DFT results

When the initial uptake of (tert-butylimido)tris(dimethylamido)tantalum after the inhibitor aniline (100 Pa; a layer with a one-molecule gap in each cell wherever it stays) on pristine W(110) compared to a-SiO2 with a surface OH density of 4.1 per nm² (precursor gas at 10 Pa) is calculated with transition-state theory on rev-vdW-DF2//r2SCAN+rVV10 (no better than guessing on published processes) (remark: this method missed its lab check on sticking probabilities; first steps on ideal surfaces, not a film's selectivity; one patch of a glass that a learned potential made; the slab has a lower form; this approach missed its lab check on selectivity; uptake on W(110) may be too high), the log10 of the uptake rate on W(110) over that on SiO2 (150 °C) is 0.0.